Calculated properties

Q: What does DFT-PBEsol give for B3AlN2Sb2 (#156)?
A: The V/N is 13 Å^3/atom.